Simulation summary

Q: What does rev-vdW-DF2 give for NH3* → NH2* + H* on Ir(111) precovered with 7.8 Cl/nm² (1.03 nm² cell) (remark: this method missed its lab check on clean surfaces' barriers; the layer rearranges into a higher form than its reference, and a lower one may exist; the search may have missed a lower arrangement of the layer)?
A: The reaction barrier measured from the adsorbed reactant is 2.00 eV, the reverse reaction barrier with respect to separately adsorbed products is 0.56 eV, the transition-state level on the energy profile, with the gas-phase reactant as zero is 0.42 eV and the transition-state energy relative to that on the clean surface, both referenced to the gas phase is 0.40 eV.

Q: What does r2SCAN+rVV10//rev-vdW-DF2 give for the bond scission of adsorbed CH2CHCH that gives CHCHCH* and H* on rhodium (100) (remark: the same calculation in rev-vdW-DF2 missed its lab check)?
A: The reaction barrier measured from the adsorbed reactant is 0.26 eV.

Task: estimate the r2SCAN+rVV10//rev-vdW-DF2 result for CH3OH* dissociation to CH3O* + H* on C2H5/Ru(0001) with 5.9 C2H5 species/nm² (1.02 nm² cell) (remark: the same calculation in rev-vdW-DF2 missed its lab check on clean surfaces' barriers).
Answer: reaction barrier measured from the adsorbed reactant 0.84 eV, reverse reaction barrier with respect to separately adsorbed products 1.27 eV and transition-state level on the energy profile, with the gas-phase reactant as zero 0.45 eV